Calculated properties

Task: estimate the PET-OMAD-S (machine-learned potential) result for rhombohedral B<sub>2</sub>PSb (R3m) (external pressure of 8 GPa).
Answer: atomic volume 13.8 Å³/atom

Task: estimate the rev-vdW-DF2 result for hexagonal BaO (P6<sub>3</sub>/mmc).
Answer: atomic volume 25.8 Å³/atom

Task: estimate the GFN1-xTB (tight binding) result for Pb3SnTe4 (P4/mmm).
Answer: atomic volume 28.9 Å³/atom

Task: estimate the r²SCAN result for monoclinic RbNaMgO<sub>2</sub> (C2/c) (ε<sub>biax</sub> = +1.5% in the (001) plane).
Answer: atomic volume 16.1 Å³/atom

Q: What does SOGGA11 give for tetragonal ZrTaAu (P4/nmm)?
A: The atomic volume is 19.5 Å³/atom.

Q: What does SevenNet-l3i5 (machine-learned potential) give for cubic RbCs<sub>2</sub>As (Fm-3m)?
A: The atomic volume is 43.8 Å³/atom.

Task: estimate the HSE result for hexagonal ZrAuGa (P6<sub>3</sub>mc).
Answer: atomic volume 18.5 Å³/atom

Q: What does PET-OMat-S (machine-learned potential) give for tetragonal ScPtPdZn (I-4m2)?
A: The atomic volume is 16.1 Å³/atom.